Calculated properties

compound, symmetry, theory, formation energy [eV/atom]
AlCrSbO6, P-42_1m, r2SCAN, -2.2
monoclinic Cr3Se4, -, r2SCAN+rVV10, -0.8